formula & symmetry & case & method & result \\
\hline
Co4NiSi10 & R-3m & -4.5% biaxial strain in the (10-10) plane & PBE & computed energy band gap 0.0 eV \\
arsenic sulfoiodide & Pnma & +1% biaxial strain in the (001) plane & r²SCAN+D3(BJ) & longest center-to-vertex distance in the As coordination polyhedron 2.562 Å; strain perpendicular to the (001) plane -0.644 % \\